- gas-phase reaction IrH(CO)4 → IrH(CO)3 + CO: r²SCAN-D4//PBE0-D3(BJ) (remark: not checked against measurements) reaction enthalpy at 298 K 129.1 kJ/mol
- gas-phase reaction InBr3 + NH3 → InBr2(NH2) + HBr: ωB97M-V//PBE0-D3(BJ) (remark: not checked against measurements) reaction enthalpy at 298 K 108.1 kJ/mol, Gibbs energy of reaction at 298 K and 1 bar 103 kJ/mol, Gibbs energy of reaction at 500 K and 1 bar 99 kJ/mol, Gibbs energy of reaction at 700 K and 1 bar 94 kJ/mol